mBEEF predicts that Fe2Au6Li (C2/m) (remark: doubtful: it includes the strain energy of another functional's geometry) has a formation energy from the elements of -0.2 eV per atom.

DFT-r2SCAN gives IrPtCo6Si4 (Pm) a calculated bandgap of 0.0 eV.